Calculations on a (001) slab of cubic zirconium nitride (9.2 Å slab) with GGA-PBEsol (remark: doubtful: it includes the strain energy of another functional's geometry) yield an E_surf of 1.67 J/m2. Calculations on a neutral Ta vacancy (site 1 of 2) in HfZrTa2O8 (space group Pm) (24-atom cell, from the pure elements) with SevenNet-0 (machine-learned potential) yield an energy of formation of 2.08 eV.